Simulation summary

## Nb2CoB2 [P4/mbm]
DFT-r2SCAN results
modulus of rigidity (G): 174 GPa
Young's modulus: 425 GPa
Poisson ratio (ν): 0.22
density: 7.81 g/cc
inverse volume compressibility: 255 GPa
Ranganathan–Ostoja-Starzewski anisotropy index: 0.50

## Fr3AuS2 [R-3c]
DFT-HSE06 results
calculated band-gap energy: 2.65 eV

## CuBeF5 [C2/c]
DFT-r2SCAN results
enthalpy of formation: -2.42 eV/atom

## RbYNiCl6 [P312]
r²SCAN+U+rVV10 shifted to the HSE06 gap results
long-wavelength refractive index: 1.67
optical permittivity ε_opt: 2.80
real refractive index (589 nm): 1.70
long-wavelength Δn: 0.021
double refraction for 589 nm light: 0.024
Abbe coefficient: 39

## Rb2VCl5 [Fmm2]
r²SCAN+U+rVV10 results
magnetic moment: 0.00 Bohr magnetons per atom

## Pd2PtAg2Au2 [C2/m]
DFT-r2SCAN results
interband ε2 averaged over 800–2500 nm: 46

## Pt3GaB [P21/m]
DFT-r2SCAN results
optical reflectivity R at 450 nm: 50 %
optical reflectivity R at 550 nm: 52 %
optical reflectivity R at 633 nm: 51 %
optical reflectivity R at 650 nm: 52 %

## Ba4CeZr3O12 [Im-3m]
DFT-r2SCAN results
Zr quadrupolar asymmetry parameter ηQ: 0.00
absolute value of the nuclear quadrupole coupling constant of zirconium: 24.2 MHz
highest Zr NQR frequency: 7.27 MHz